* Nb3Se4 (P63/m): r2SCAN+rVV10 elongation of the equilibrium crystal shape 1.25, Wulff shape flatness 1, area fraction of the dominant facet family in the Wulff shape 55 %, weighted surface energy γ̄ (Wulff shape) 0.87 J/m², energy of formation of a 5 nm nanocrystal -0.880 eV per atom, ECS sphericity 0.93
* NaCrSe2 (R-3m): r2SCAN+rVV10 elongation of the equilibrium crystal shape 1, Wulff shape flatness 1.03, area fraction of the dominant facet family in the Wulff shape 82 %, weighted surface energy γ̄ (Wulff shape) 0.61 J/m², energy of formation of a 5 nm nanocrystal -0.994 eV per atom, ECS sphericity 0.845
* orthorhombic perovskite YScO3: r2SCAN elongation of the equilibrium crystal shape 1.04, Wulff shape flatness 1.04, area fraction of the dominant facet family in the Wulff shape 63 %, weighted surface energy γ̄ (Wulff shape) 1.40 J/m², energy of formation of a 5 nm nanocrystal -3.714 eV per atom, ECS sphericity 0.928
* Zr3Te2 (I4/mmm): rev-vdW-DF2 elongation of the equilibrium crystal shape 1, Wulff shape flatness 4.39, area fraction of the dominant facet family in the Wulff shape 67 %, weighted surface energy γ̄ (Wulff shape) 0.51 J/m², energy of formation of a 5 nm nanocrystal -0.591 eV per atom, ECS sphericity 0.66
* A-site-ordered perovskite LaCu3Fe4O12: r2SCAN elongation of the equilibrium crystal shape 1, Wulff shape flatness 1, weighted surface energy γ̄ (Wulff shape) 1.072 J/m², energy of formation of a 5 nm nanocrystal -1.496 eV per atom
* Co4Pd3 (I4/mmm): r2SCAN elongation of the equilibrium crystal shape 1, Wulff shape flatness 1.11, area fraction of the dominant facet family in the Wulff shape 39 %, weighted surface energy γ̄ (Wulff shape) 1.81 J/m², energy of formation of a 5 nm nanocrystal 0.210 eV per atom, ECS sphericity 0.95
* RbBa2Cr2F11 (I4/mmm): r2SCAN+U elongation of the equilibrium crystal shape 1.13, Wulff shape flatness 1, area fraction of the dominant facet family in the Wulff shape 66 %, weighted surface energy γ̄ (Wulff shape) 0.39 J/m², energy of formation of a 5 nm nanocrystal -3.494 eV per atom, ECS sphericity 0.91
* W2N (P63/mmc): r2SCAN+rVV10 elongation of the equilibrium crystal shape 1, Wulff shape flatness 1.11, area fraction of the dominant facet family in the Wulff shape 20 %, weighted surface energy γ̄ (Wulff shape) 3.44 J/m², energy of formation of a 5 nm nanocrystal 0.021 eV per atom, ECS sphericity 0.96